1. Sc₃MgIn (Cmcm): DFT (r2SCAN) (remark: the magnetic order is undecided) total magnetic moment per atom 0.2 μB per atom